DFT results

Crystal; Space group; Functional; Result
tetragonal LaMg12; I4/mmm; r²SCAN; atomic volume 24 Å^3/atom
tetragonal CaCoIrB2; I-4m2; r²SCAN; "plasma energy ħω_p 1.86 eV; RMS Fermi velocity 3.61 ×10⁵ m/s; ρλ 56.5 ×10⁻¹⁶ Ω m²; minimum unscreened plasma frequency 1.47 eV; maximum plasma frequency 2.03 eV; best-axis ρλ 47.6 ×10⁻¹⁶ Ω m²"
rhombohedral Zr3SbS8; R-3m; r²SCAN+rVV10; "shortest Zr–S distance 2.57 Å; shortest Sb–S distance 2.59 Å"
triclinic KLiHg2F8; P-1; r²SCAN; "average Bader volume of K 18.0 Å3; average Bader volume of Li 3.4 Å3; average Bader volume of Hg 17.6 Å3; average Bader volume of F 15.2 Å3"
orthorhombic Mg3Zn3In8; Immm; r²SCAN; "L* 93; CIELAB a* (+ red, − green) -1; b* value -2; CIELAB chroma C* 2"
Ni2O(SO4); I41/amd; r²SCAN+U; "Ni 3d orbital occupancy per atom 8.2; Ni 3d-band center vs. VBM (occupied states) -3.34 eV; S 3p orbital occupancy per atom 1.2; S 3p-band center vs. VBM (occupied states) -8.45 eV; O 2p orbital occupancy per atom 5.0; O 2p-band center vs. VBM (occupied states) -4.62 eV"
orthorhombic Co5Ni6Pd; Cmmm; r²SCAN; "PDOS(EF) of cobalt 3d orbitals per eV per atom of Co 0.79; PDOS(EF) of nickel 3d orbitals per eV per atom of Ni 0.53; PDOS(EF) of palladium 4d orbitals per eV per atom of Pd 0.40"
rhombohedral SrPdAuZn; R3m; r²SCAN; "PDOS(EF) of strontium 4d orbitals per eV per atom of Sr 0.37; PDOS(EF) of palladium 4d orbitals per eV per atom of Pd 0.14; PDOS(EF) of gold 5d orbitals per eV per atom of Au 0.053; PDOS(EF) of zinc 3d orbitals per eV per atom of Zn 0.008"
triclinic Sb16Se21S3; P-1; r²SCAN+rVV10; "Sb 5s orbital occupancy per atom 1.9; Sb 5s-band center vs. VBM (occupied states) -8.31 eV; Sb 5p orbital occupancy per atom 2.5; Se 4p orbital occupancy per atom 4.5; Se 4p-band center vs. VBM (occupied states) -2.47 eV; S 3p orbital occupancy per atom 4.6"
cubic Rb2GeF6; Fm-3m; r²SCAN; "F 2p orbital occupancy per atom 5.6; F 2p-band center vs. VBM (occupied states) -1.18 eV"
monoclinic K3YPu2Se6; C2/m; r²SCAN+rVV10; "energy above the convex hull 1 meV per atom; energy of cohesion 4.47 eV per atom; density 5.47 g/cc; ΔEf with SOC -1.896 eV per atom"
tetragonal HfTa5B4; P4/m; r²SCAN; "L* 77; CIELAB a* (+ red, − green) -2; b* value 2; CIELAB chroma C* 3"